DFT results

PET-OMAD-S (machine-learned potential) gives trigonal lanthanum silver oxysulfide (LaAgOS) (P3m1, #156) (+1.2% uniaxial strain along [1-100]) an E_strain of 0.572 meV per atom and a longitudinal stress in uniaxial tension (+) or compression (−) of 0.657 GPa.

PET-MAD-S 1.6 (machine-learned potential) predicts that tetragonal Pb4SnS3Te2 (I4mm, #107) (-1% uniaxial strain along [110]) has an E_strain of 1.105 meV per atom and a longitudinal stress in uniaxial tension (+) or compression (−) of -1.162 GPa.

DFT (PBEsol) gives tetragonal SrAuSi3 (I4mm, #107) (+1.5% biaxial strain in the (001) plane) (remark: doubtful) an E_strain of 4.014 meV per atom.

DFT (PBEsol) predicts that rhombohedral Mg2AsI (R3m, #160) (+3% biaxial strain in the (0001) plane, other dimensions held) has an E_strain of 14.11 meV per atom and a mean in-plane stress σ∥ (positive = tensile) of 2.268 GPa.